We ran ωB97M-V//ωB97X-D3(BJ) on the gas-phase dissociation Ti(NMe2)4 → Ti(NMe2)3 + NMe2 (remark: not checked against measurements) and found that its bond dissociation energy at 0 K is 3.25 eV. We ran B2GP-PLYP-D3(BJ)//ωB97X-D3(BJ) on the gas-phase dissociation La(iPr-fmd)2 → La(iPr-fmd) + iPr-fmd (iPr-fmd: N,N'-diisopropylformamidinato) (remark: not checked against measurements; a ground state's spin is unsure) and found that its bond dissociation energy at 0 K is 4.92 eV. When the gas-phase dissociation GeCl2(NCMe) → GeCl2 + MeCN (NCMe: acetonitrile) is calculated with ωB97M-V//ωB97X-D3(BJ) (remark: not checked against measurements), the bond dissociation energy at 0 K is 0.48 eV. We ran PBE0-D3(BJ)//ωB97X-D3(BJ) on the gas-phase dissociation IrMeF → IrMe + F (remark: not checked against measurements; a ground state's spin is unsure) and found that its bond dissociation energy at 0 K is 4.03 eV. We ran B2GP-PLYP-D3(BJ)//ωB97X-D3(BJ) on the gas-phase dissociation SiMe2F(NHSiMe3) → SiMeF(NHSiMe3) + CH3 (remark: not checked against measurements) and found that its bond dissociation energy at 0 K is 3.98 eV. We ran ωB97M-V//ωB97X-D3(BJ) on the gas-phase dissociation ZnHEt → ZnEt + H (remark: not checked against measurements) and found that its bond dissociation energy at 0 K is 3.34 eV. We ran ωB97M-V//ωB97X-D3(BJ) on the removal of one chlorine atom from an isolated CoCl(OH) molecule to leave Co(OH) (remark: not checked against measurements; spin-contaminated) and found that its bond dissociation energy at 0 K is 4.44 eV. When the gas-phase dissociation RhCp(PF3) → Rh(PF3) + Cp is calculated with PBE0-D3(BJ)//ωB97X-D3(BJ) (remark: not checked against measurements; a ground state's spin is unsure), the bond dissociation energy at 0 K is 2.84 eV.